Calculated properties

1. gas-phase reaction SiF3Cl → SiF2Cl + F: a collision-limit estimate on ωB97M-V//PBE0-D3(BJ) (remark: not checked against measurements) upper-bound log10 k(p→∞) at 200 °C, with k in s⁻¹ -55.9, upper-bound log10 k(p→∞) at 300 °C, with k in s⁻¹ -43.0, upper-bound log10 k(p→∞) at 400 °C, with k in s⁻¹ -33.9
2. hydroxylated monoclinic HfO₂(-111) with terminal OH, bridging OH and H₂O densities of 2.3, 2.3 and 2.3 nm⁻² respectively, band of the Hf-O stretch of OH bonded to Hf (3 modes per cell), 1.3 nm² cell: r²SCAN+rVV10 mean bond length ⟨r⟩ of the stretching bonds 2.089 Å, Cartesian IFC between the bonded atoms in the bond direction 9.6 eV/Å²
3. (001) face of bare monoclinic WO₃, ordered monolayer of the phosphonic acid C18H39O3P (R-PO(OH)2 → RPO3H* + H*, R = octadecyl, H* on a surface anion), 3.69 molecules per nm², 2 per cell: r²SCAN+rVV10 on rev-vdW-DF2 geometries (remark: not checked against measurements; protons moved, so the layer isn't quite the equation's product) grafting energy per molecule from the vapour onto the ungrafted surface (favourable when negative) -3.46 eV
4. the reaction H2O* + Cl* → HCl* + OH* on Si/Ti-terminated C54-TiSi2(131) (axes a < b < c): harmonic transition-state theory on rev-vdW-DF2 (remark: this method missed its lab check on barriers; freeing the products takes more than this barrier; a reactant or product has no intact minimum) log10 of the forward rate constant in s⁻¹ at 200 °C, per site at unit coverages 0.1, log10 of the forward rate constant in s⁻¹ at 300 °C, per site at unit coverages 2.3, log10 of the forward rate constant in s⁻¹ at 400 °C, per site at unit coverages 3.8
5. gas-phase dissociative electron attachment e⁻ + Te(OH)(OMe) → Te(OMe)⁻ + OH: PBE0-D3(BJ)//ωB97X-D3(BJ) (remark: not checked against measurements) reaction threshold energy from thermochemistry at 0 K 0.93 eV
6. reaction Al(CH3CH(CH2)CH3)2(CH2CHCH2)* → Al(CH3CH(CH2)CH3)(CH2CHCH2)* + CH3CH(CH2)CH3* on Al/Co-terminated CoAl(110): rev-vdW-DF2 (remark: this method puts whole depositions too far uphill; a bond is so stretched that an adsorbate may be little more than its pieces; the program warned about an electronic state) reaction energy relative to isolated adsorbed species, without coadsorbate interactions -0.31 eV
7. wurtzite CoO(0001) with 5.7 bridging OH per nm² (a model of cobalt's native oxide) versus methylated amorphous SiO2 (a model of SiOCH), with 2.8 Si-CH3 and 1.4 OH per nm², initial uptake of bis(ethylcyclopentadienyl)ruthenium after the inhibitor butanethiol (100 Pa; a full layer wherever it stays), precursor at 10 Pa: transition-state theory on rev-vdW-DF2//r²SCAN+rVV10 (no better than guessing on published processes) (remark: this method missed its lab check on sticking probabilities; first steps on ideal surfaces, not a film's selectivity; one patch of a glass that a learned potential made; the limits are for a further step that takes 1 s or no time; the slab may have a lower form; this approach missed its lab check on selectivity; this method nearly closes the oxide's gap; uptake on SiOCH may be too high; uptake on oxidised Co may be too low) lower limit of log10 of the uptake rate on oxidized Co over that on SiOCH at 150 °C -61.0, upper limit of log10 of the uptake rate on oxidised Co over that on SiOCH at 150 °C -58.0
8. NH₂ neutral loss (SnCl₂(NH₂)₂⁻ → SnCl₂(NH₂)⁻, gas phase): ωB97M-V//ωB97X-D3(BJ) (remark: not checked against measurements) D(0 K) 1.20 eV
9. B2 nickel monoaluminide, Hf at the Al position: PBEsol (remark: not checked against measurements) elastic dipole P, with Pij = P δij (positive for expansion of the host) 9.5 eV
10. O-terminated TiN(111) (1 ML of O on the sites of the next N layer, with H on one third of the O atoms), N atom (in C6H19N2Si, which has no bond to the surface; bonded to H, 2 C and Si; donating an H bond to O) of reacted SiMe2(NMe2)2 (turned into C6H19N2Si (with H from the slab, with no bond to the surface)), coverage 1.08 per nm²: r²SCAN on r²SCAN+rVV10 geometries (remark: an idealized termination; other products may be lower; the hole is probably overscreened in this small cell; a charge-transfer final state, so the main line may lie higher) Bader charge of N with the core hole (hole charge included) -1.31 e, gain in QTAIM electron population of the adsorbate due to the core hole (exaggerates the charge transfer) 0.53
11. isolated neutral Sr–Tc atom pair, lowest electronic state found: scalar-relativistic r²SCAN energy of the second-lowest electron configuration found relative to the lowest at r = 0.35 Å 0.68 eV, energy of the second-lowest electron configuration found relative to the lowest at r = 1 Å 0.73 eV, energy of the second-lowest electron configuration found relative to the lowest at r = 1.1 Å 0.85 eV, energy of the second-lowest electron configuration found relative to the lowest at r = 1.2 Å 0.60 eV, energy of the second-lowest electron configuration found relative to the lowest at r = 1.3 Å 0.19 eV, energy of the second-lowest electron configuration found relative to the lowest at r = 1.4 Å 0.73 eV
12. adsorbate reaction BI* + H* ⟶ HI* + B* on the (321) surface of molybdenum: r²SCAN+rVV10//rev-vdW-DF2 (remark: not checked against measurements) reaction energy relative to isolated adsorbed species, without coadsorbate interactions 1.07 eV
13. the aqueous cleavage of the Si-Si bond of Si(OH)-Si under the dimer of a nine-atom cage cut from Si(100) and capped with H (a cluster model of silicon) by HF2⁻, 3 further explicit waters, etchant at 1 mol/L, associative path: ωB97M-V/SMD//B3LYP-D4 (remark: this method missed its lab check) ΔG‡(25 °C, largest rise from reactants or any earlier minimum) 56.8 kJ mol⁻¹, log10(k_Eyring/s⁻¹) per bond at 25 °C with 1 mol/L etchant 2.8, dilute-limit log k at 25 °C (k = second-order Eyring rate constant per bond in M⁻¹ s⁻¹) 2.8
14. Al₀.₂₅Ga₀.₇₅N with Si₃N₄ films on its polar faces, Si atom (bonded to 4 N at 1.66 to 1.78 Å; 2.2 Å from the defect's centre; 2.7 Å into the amorphous Si3N4 from the interface at the N face (000-1) of Al0.25Ga0.75N) at an N vacancy (charge +3; 2.3 Å into the amorphous Si3N4 from the interface at the N face (000-1) of Al0.25Ga0.75N) in a stack: HSE06 (remark: one small model of the interface; includes a wider rearrangement of the stack) Si IAO charge (ground state) 1.50 e
15. gaseous GeFBr3, name: tribromofluorogermane: ωB97X-D3(BJ) vibrational zero-point energy 0.151 eV, lowest harmonic vibrational wavenumber 88 cm⁻¹, largest harmonic wavenumber 734 cm⁻¹
16. the gas-phase dissociative ionization e⁻ + YH3 → YH2 + H⁺ + 2 e⁻: ωB97M-V//ωB97X-D3(BJ) (remark: not checked against measurements) reaction threshold energy from thermochemistry at 0 K 16.57 eV
17. HfCp(NMe2)3 adsorbed on Ge(100)-(2×1), with one Cl on each dimer atom, coverage 0.78 per nm², intact: rev-vdW-DF2//r²SCAN+rVV10 (remark: not checked against measurements; the gap nearly closes, so it's sensitive to the cell and method; at best metastable, as a reacted form is lower in r2SCAN+rVV10) Ead (negative values indicate attraction to the surface) -0.62 eV
18. bare AlN(10-10), ordered monolayer of the thiol C8H18S (R-SH → RS* + H*, R = octyl, H* on a surface anion), 2.59 molecules per nm², 2 per cell: r²SCAN+rVV10 on rev-vdW-DF2 geometries (remark: this kind of calculation missed its lab check; such changes were mostly too negative) Φ_coated − Φ_uncoated (step in E_vac at zero band bending) -0.70 eV
19. aqueous cleavage of the Hf-O bond of Hf(OH)3-OZr(OH)3 (a cluster model of doped or mixed HfO2) by H2O2 (keeping its O-O bond), 3 further explicit waters, etchant at 1 mol/L, a path on which the metal first binds the new group: ωB97M-V/C-PCM//B3LYP-D4 (remark: this method missed its lab check; includes the metal's uptake of water; the metal may hold too few waters; forms with a further bridge, which can be much lower, were left out) Gibbs energy ΔG at 25 °C of the third intermediate referenced to the separated reactants (uncleaved bond, new ligand other than water at the metal centre) -116.3 kJ mol⁻¹, ΔG(TS4) vs. separated reactants (2 H transfers, 25 °C) -62.7 kJ mol⁻¹, Gibbs energy of the fourth intermediate relative to the separated reactants (with the bond whole and a new group other than water on the metal, 25 °C) -60.5 kJ/mol, ΔG(TS5, Hf-O breaking) at 25 °C relative to separated reactants -56.5 kJ mol⁻¹, Gibbs free energy of the product complex relative to the separated reactants at 25 °C -84.9 kJ mol⁻¹
20. one V atom on a free-standing pristine SnS₂ monolayer with the octahedral 1T structure: rev-vdW-DF2 on r²SCAN+rVV10 geometries (remark: not checked against measurements; assumes that the spin changes freely) energy barrier for passing through the monolayer from the landing site 1.90 eV, permeation barrier across the sheet, referenced to the lowest-energy site 3.79 eV
21. heavily nitrogen-doped 3C-SiC (F-43m, doping concentration 3.0×10²¹ cm⁻³, 6.25% C-site substitution), periodic array of neutral dopants, at the undoped r2SCAN lattice, no spin-orbit coupling: HSE06 on r²SCAN geometries (remark: not checked against measurements) rms electron–defect scattering matrix element of the dopant multiplied by supercell volume Ω, for q = 1.44 Å⁻¹ at 0.00 eV from the conduction band edge 45 eV Å³
22. LaIr₄B₄ (P4₂/n), r2SCAN structure: PBEsol average Fermi velocity 3.42 ×10⁵ m/s
23. alpha-gallium(III) oxide, Si at the O position: DD-RSH-CAM (remark: this charge state isn't settled) r_min(Si–O), charge state q = +6 1.77 Å, Si off-site displacement, q = +6 2.05 Å, r_min(Si–O), charge state q = +4 1.74 Å, Si off-site displacement, q = +4 2.16 Å, r_min(Si–O), charge state q = +2 1.68 Å, Si off-site displacement, q = +2 1.25 Å
24. CHOH(ads) → COH(ads) + H(ads) on IrAl(110) with mixed Al/Ir termination: r²SCAN+rVV10//rev-vdW-DF2 (remark: the same calculation in rev-vdW-DF2 missed its lab check) energy barrier for the surface reaction from the adsorbed initial state 0.94 eV